(010) CsGeTaS5 surface (P-1), 13.2-Å-thick slab by SG4 => calculated minimum direct band gap 1.275 eV
Zn8S5SeTe2 (P3m1), neutral S vacancy (site 5 of 5), 64-atom cell, from the pure elements by r²SCAN => E_f 4.06 eV
(110) La4Ag3Cu surface (P4/mmm), 13.1-Å-thick slab by HSE03 (remark: doubtful: it includes the strain energy of another functional's geometry) => surface energy 0.77 J/m^2
Sn2STe (Pmc21), Sb substituting for Te, 1 in 8 by MACE-MPA-0 (machine-learned potential) (remark: doubtful: it relaxed to a cell whose proportions differ from the given one's by over 8%) => substitutional energy 0.69 eV
(11-20) Rh3Cu surface (R-3m), 5.3-Å-thick slab by PBEsol => surface energy 2.75 J/m^2
Zr2Ir3PtSi4 (C222) by PBEsol => density of states within about 0.4 eV of the Fermi energy 0.385 states/eV per atom
(001) Pd8Zn2As surface (Immm), 13.2-Å-thick slab by HSE06 => E_vac − EF 4.91 eV
Mn2CoB2 (Cmmm) by MACE-MPA-0 (machine-learned potential) => enthalpy of formation -0.37 eV per atom
Al2Ge2O7 (P2_1/c) by HSE06 => calculated band gap 5.42 eV
(010) SZO surface (C2/c), 10.0-Å-thick slab by HSE06 => electron affinity 1.31 eV
Ga2GeSe (I-42d), (110) surface, 8.1 Å film by HSE06 => electron affinity 3.73 eV
(110) LaYCu2 surface (Fm-3m), 12.4-Å-thick slab by MS-B86bl => calculated band gap 0.00 eV
GdTaO4 (P2/c), C substituting for O (3-fold site), 6.25% C by HSE06 (remark: doubtful) => calculated width of the largest electronic gap close to EF 2.487 eV
(100) YSc2ZrSb2 surface (I4mm), 4.2-Å-thick slab by r²SCAN+SOC => calculated band gap 0.00 eV
CdGaSbTe (R3m) by PBEsol => volume per atom 31.2 Å³ per atom
Cu6MnWSe8 (P-4m2), v_Se^{0} (next to 3 Cu and 1 Mn), relative to the pure elements, supercell of 32 atoms by vdW-DF2 (remark: doubtful: it includes the strain energy of another functional's geometry) => E_f 1.91 eV